Simulation summary

At the DFT (r2SCAN) level, SiO2 in P41212 (α-cristobalite structure, in shear on (010) along [100], other stresses relaxed) (remark: past the first instability in r2SCAN) shows a ρv² of the slowest elastic wave under 56% shear strain of -25.2 GPa.
At the DFT (r2SCAN) level, ZrN in Fm-3m (compressed along the [100] axis, cell otherwise free to relax) shows a ρv² of the softest acoustic phonon as q → 0 (compressive strain ε = 8%) of 84.8 GPa and a ρv² of the softest acoustic phonon as q → 0 (compressive strain ε = 12%) of 37.7 GPa.
At the DFT (r2SCAN) level, InAs in F-43m (sheared along [1-10] on (111), cell otherwise free to relax) shows a ρv² of the slowest elastic wave under 28% shear strain of 3.1 GPa.
According to DFT (r2SCAN), Ge3N4 in P63/m (β-Si3N4 structure, (01-10)[0001] shear, other stress components relaxed) has a ρv² of the slowest elastic wave under 21% shear strain of 25.8 GPa.
According to DFT (r2SCAN), NiSi2 in Fm-3m (fluorite-type structure, in tension along [111], other stresses relaxed) has a minimum acoustic wave modulus ρv_min² (17.5% strain in tension) of 18.3 GPa and a minimum acoustic wave modulus ρv_min² (25% strain in tension) of 15.6 GPa.
According to DFT (r2SCAN), MoP in P-6m2 (structure type WC, shear plane (0001), shear direction [2-1-10], other σij = 0) has a ρv² of the slowest elastic wave under 14% shear strain of 93.6 GPa and a ρv² of the slowest elastic wave under 21% shear strain of 6.9 GPa.
At the DFT (r2SCAN) level, Cu in Fm-3m (uniaxial deformation normal to the (111) planes, Poisson effect suppressed) (remark: past the first instability in r2SCAN) shows a minimum acoustic wave modulus ρv_min² (15% strain in tension) of -1.2 GPa.
At the DFT (r2SCAN) level, SrF2 in Fm-3m (fluorite-type structure, in tension along [100], other stresses relaxed) (remark: past the first instability in r2SCAN) shows a minimum acoustic wave modulus ρv_min² (17.5% strain in tension) of 9.8 GPa, a minimum acoustic wave modulus ρv_min² (27.5% strain in tension) of -9.8 GPa and a minimum acoustic wave modulus ρv_min² (42.5% strain in tension) of -32.9 GPa.